Simulation summary

| Crystal | Space group | Case | Method | Remark | Calculated band gap Eg [eV] | observed |
|---|---|---|---|---|---|---|
| La₆PtSe₅ | C2/m | - | PBEsol | - | 0.00 | - |
| AlBSb₂ | I4̄2d | - | LAK | - | 0.43 | - |
| Si₃CO₈ | C2 | - | HSE06 | - | 8.00 | - |
| BaSrNH | Cm | - | HSE06 | - | 2.69 | - |
| BaLaAl2Ge2 | P-3m1 | (11-20) surface, 6.4 Å film | r2SCAN | - | 0.00 | - |
| YSiO | R-3m | (11-20) surface, 3.8 Å film | HISS | - | 0.85 | - |
| FeSeS (0 0 1) | P2₁3 | 5.5 Å film | HSE06 | - | 2.67 | - |
| Bi₃TeSe₃ | P2₁/m | - | HISS | - | 0.00 | - |
| RbInP (0 1 0) | C2/m | 6.2 Å film | r2SCAN | - | 0.40 | - |
| TaW6 | - | (10-10) film, about 10 Å thick ({541} on the underlying cubic axes), with Re for the outermost W | PBEsol | - | 0.00 | - |
| BaPtBi₃ | Pmn2₁ | - | r2SCAN+D3(BJ) | - | 0.00 | - |
| BaSrAu4 | P6/mmm | (11-20) surface, 4.8 Å film | HSE06 | - | 0.00 | - |
| YScAl₂N₄ | R3m | - | HSE06 | - | 1.32 | - |
| La8Al2Ge | C2/m | (100) surface, 8.8 Å film | HSE06 | - | 0.00 | - |
| La₂Zn₆SiGe | Amm2 | - | HSE06 | - | 0.00 | - |
| Au₆Ag₂Ge (0 1 0) | Cmmm | 7.0 Å film | r2SCAN | - | 0.00 | - |
| yttrium disulfide | C2/m | - | HISS+SOC | - | 3.37 | - |
| AgMnBr3 | C2/m | - | PBEsol+DMFT | - | 2.92 | - |
| MoSi2-type Au2Al | I4/mmm | (101) surface, 9.3 Å film | HSE06 | - | 0.00 | bulk Au2Al (phase not stated): band gap = 0 eV (metallic, no gap) |
| antifluorite magnesium germanide | - | - | WC | doubtful: the gap is so narrow that the bands may be crossed or inverted | 0.07 | band gap = 0.55 eV (cubic) |
| Zn₂Si₂PAs₃ | C2 | - | r2SCAN | - | 1.41 | - |
| Nb₄Mo | - | thin film exposing the (110) face, about 10 Å thick ({310} on the underlying cubic axes), with Ta for the outermost Nb | HSE06 | - | 0.00 | - |
| AgAlO2 | Pna21 | - | HSE06 | - | 2.38 | band gap = 2.95 eV (orthorhombic β) |
| TaMoN (1 1 0) | P4/nmm | 4.3 Å film | HSE06 | - | 0.00 | - |